compound, symmetry, system, theory, remark, result, expt.
hcp Ni, P63/mmc, "(10-10) surface, 6.4 Å film", DFT (PBEsol), -, D(E) averaged from about 0.2 eV below to about 0.2 eV above EF 1.956 states/eV per atom; spin polarisation near the Fermi level -83.99 %; max. atomic spin moment ms 0.701 μ_B, -
Co2PdNi2, No. 107, "(110)-oriented surface, 7.1 Å thick film", DFT-LDA, -, D(E) averaged from about 0.2 eV below to about 0.2 eV above EF 1.259 states/eV per atom; spin polarisation near the Fermi level -72.63 %; max. atomic spin moment ms 1.894 μ_B, -
TiCrC2, No. 166, "(11-20)-oriented surface, 4.4 Å thick film", DFT-LDA, doubtful, D(E) averaged from about 0.2 eV below to about 0.2 eV above EF 0.620 states/eV per atom, -
Pd5PtGa2, No. 139, -, DFT (PBE), -, computed band-gap energy 0.0 eV, -
ordered Hf0.5Ti0.5Se2, No. 12, "ultrathin sheet, N = 3 layers", rVV10, -, D(E) averaged from about 0.2 eV below to about 0.2 eV above EF 0.194 states/eV per atom, -
In4GaAlAs6, P3m1, "Sn substituting for In (site 3 of 4), 1 in 12", DFT-LDA, -, substitution energy 0.7 eV, -
HfSi3O8, No. 71, -, DFT-LDA, doubtful: it includes the strain energy of another functional's geometry, enthalpy of formation -3.1 eV per atom, -
TiPdSi2, No. 11, "(010)-oriented surface, 5.3 Å thick film", DFT (r2SCAN), -, average distance from each atom to its closest neighbor 2.431 Å; film thickness measured between the outermost atomic centers 3.988 Å; shortest interatomic distance d_min 2.364 Å, -
Ti8V2C3N3, No. 156, -, DFT (PBEsol), doubtful: it includes the strain energy of another functional's geometry, enthalpy of formation -1.0 eV per atom, -
In2AlPAs2, No. 156, "neutral vacancy on the indium sublattice (next to 1 As and 3 P), 24-site supercell", DFT (PBEsol), -, computed largest gap near EF 0.441 eV; computed gap between the highest occupied and lowest unoccupied levels 0.000 eV, -
Mg3Sn, -, "(0001) surface slab, ≈10 Å thick, Mg → Cd substitution at the outermost Mg sites", DFT (r2SCAN), -, electron work function 3.9 eV, -
B20 CoSi, P213, "(001) surface, 4.4 Å film", rVV10, -, electron work function 4.8 eV, CoSi (P213): work function = 4.87 eV (polycrystal)
TiSnSe2Te2, No. 6, "ultrathin sheet, 1-layer", r²SCAN+D3(BJ), -, D(E) averaged from about 0.2 eV below to about 0.2 eV above EF 0.189 states/eV per atom, -
FePt2Ni, No. 12, -, DFT (PBE), -, net spin moment 1.2 Bohr magnetons per atom, -
BaSeS, No. 9, -, PET-OMat-S (machine-learned potential), without LO-TO splitting, highest optical phonon frequency at Γ 346 1/cm, -
wurtzite InN, P63mc, "O substituting for N, 1 in 18", DFT (PBE), -, unit-cell parameter a 3.587 Å; lattice parameter c 5.804 Å; mean distance between the dopant and its 4 nearest neighbours 2.260 Å; volumetric strain based on volume per atom 0.609 %, -